Calculated properties

crystal & space group & functional & result \\
\hline
Sc4Co3Sb4 & Pm & r²SCAN & ⟨q$_{Bader}$⟩(Sc) 1.52 e; ⟨q$_{Bader}$⟩(Co) -0.48 e; ⟨q$_{Bader}$⟩(Sb) -1.16 e \\
ScIr$_{6}$Al$_{5}$ & Immm & r²SCAN & ⟨q$_{Bader}$⟩(Sc) 1.59 e; ⟨q$_{Bader}$⟩(Ir) -2.13 e; ⟨q$_{Bader}$⟩(Al) 2.24 e \\
ScCoB$_{4}$ & Pbam & r²SCAN & ⟨q$_{Bader}$⟩(Sc) 1.69 e; ⟨q$_{Bader}$⟩(Co) 0.27 e; ⟨q$_{Bader}$⟩(B) -0.49 e \\
CsSrCrO$_{4}$ & P2$_{1}$/m & r²SCAN+U & ⟨q$_{Bader}$⟩(Cs) 0.88 e; ⟨q$_{Bader}$⟩(Sr) 1.64 e; ⟨q$_{Bader}$⟩(Cr) 2.04 e; ⟨q$_{Bader}$⟩(O) -1.14 e \\
Cr$_{2}$UO$_{6}$ & P-31m & r²SCAN+U & ⟨q$_{Bader}$⟩(Cr) 1.90 e; ⟨q$_{Bader}$⟩(U) 3.10 e; ⟨q$_{Bader}$⟩(O) -1.15 e \\
calcium dioxide & C2/c & r²SCAN & ⟨q$_{Bader}$⟩(Ca) 1.60 e; ⟨q$_{Bader}$⟩(O) -0.80 e \\
AgScSnSe$_{4}$ & Imma & r²SCAN+rVV10 & ⟨q$_{Bader}$⟩(Ag) 0.37 e; ⟨q$_{Bader}$⟩(Sc) 1.82 e; ⟨q$_{Bader}$⟩(Sn) 1.38 e; ⟨q$_{Bader}$⟩(Se) -0.89 e \\
BeC$_{4}$O$_{4}$·4H$_{2}$O & Cmcm & r²SCAN+rVV10 & ⟨q$_{Bader}$⟩(Be) 1.77 e; ⟨q$_{Bader}$⟩(H) 0.67 e; ⟨q$_{Bader}$⟩(C) 0.86 e; ⟨q$_{Bader}$⟩(O) -1.32 e \\
C17H11BCl2F2N2O2 & P-1 & r²SCAN+rVV10 & ⟨q$_{Bader}$⟩(C) 0.24 e; ⟨q$_{Bader}$⟩(H) 0.09 e; ⟨q$_{Bader}$⟩(B) 2.43 e; ⟨q$_{Bader}$⟩(O) -1.19 e; ⟨q$_{Bader}$⟩(N) -1.50 e; ⟨q$_{Bader}$⟩(Cl) -0.16 e \\
W12SiB6 & Im-3 & r²SCAN & ⟨q$_{Bader}$⟩(W) 0.51 e; ⟨q$_{Bader}$⟩(Si) -0.53 e; ⟨q$_{Bader}$⟩(B) -0.93 e \\
Hf$_{4}$GaC$_{3}$ & P6$_{3}$/mmc & r²SCAN & ⟨q$_{Bader}$⟩(Hf) 1.89 e; ⟨q$_{Bader}$⟩(Ga) -1.11 e; ⟨q$_{Bader}$⟩(C) -2.15 e \\
NiPd6Ag2 & Fmmm & r²SCAN & ⟨q$_{Bader}$⟩(Ni) 0.43 e; ⟨q$_{Bader}$⟩(Pd) -0.10 e; ⟨q$_{Bader}$⟩(Ag) 0.10 e \\
CaAgVO$_{4}$ & Pnma & r²SCAN & ⟨q$_{Bader}$⟩(Ag) 0.68 e; ⟨q$_{Bader}$⟩(Ca) 1.64 e; ⟨q$_{Bader}$⟩(V) 2.25 e; ⟨q$_{Bader}$⟩(O) -1.14 e \\
Sc$_{5}$IrPt$_{2}$In$_{2}$ & P4/mbm & r²SCAN & ⟨q$_{Bader}$⟩(Sc) 1.54 e; ⟨q$_{Bader}$⟩(Ir) -2.59 e; ⟨q$_{Bader}$⟩(Pt) -1.95 e; ⟨q$_{Bader}$⟩(In) -0.61 e \\
AuAsTe & P-1 & r²SCAN+rVV10 & ⟨q$_{Bader}$⟩(Au) -0.20 e; ⟨q$_{Bader}$⟩(As) 0.10 e; ⟨q$_{Bader}$⟩(Te) 0.10 e \\
SrPt$_{2}$Be$_{2}$ & Fddd & r²SCAN & ⟨q$_{Bader}$⟩(Sr) 1.44 e; ⟨q$_{Bader}$⟩(Pt) -2.25 e; ⟨q$_{Bader}$⟩(Be) 1.53 e \\